Computed values

[r2SCAN with HSE06's shift] a-SnO2–GeO2–In2O3 (50 mol% SnO2, 33.7 mol% GeO2, 16.3 mol% In2O3) (remark: a learned potential made the glass): computed Tauc gap = 2.54 eV, refractive index at 633 nm = 2.015